At the r²SCAN level, an O atom (bonded to 1 In, 1 Ga and 1 Zn; 2.67 Å from the defect) at an O vacancy holding one H (charge -1; as H on metal; the missing O was bonded to 1 In, 1 Ga and 2 Zn; nearest metals Zn at 1.9 Å, Zn at 2.1 Å, In at 2.7 Å, Ga at 2.7 Å and Zn at 3.1 Å) in amorphous InGaZnO4 (remark: not checked against measurements; a learned potential made the glass; metals trap two of the electrons, and in HSE06 such forms are almost never as stable as charge +1; without the cell's charged background, about 0.2 eV higher per unit of positive charge; with the core hole its sign may differ) shows an O 1s binding energy shift in the initial-state approximation, relative to the O mean in the pristine film of -0.09 eV and an initial-state oxygen 1s core-electron binding energy minus that of the same atom without the defect of -0.07 eV.